First-principles data

PBEsol on r²SCAN geometries run on WSe2, recoiling Se atom, 2H polytype, bonded to 3 W, 150-atom cell at 0 K, at r2SCAN+rVV10's lattice, kicked about 3° off [000-1], 128° from pointing at a bonded neighbour, on a line that passes 0.2 Å from the W atom 4.9 Å ahead, one trajectory after a recoil of 46.9 eV (remark: not checked against measurements; run without spin, though a magnetic state lies lower) finished: E_stored (relaxed defect configuration) = 7.92 eV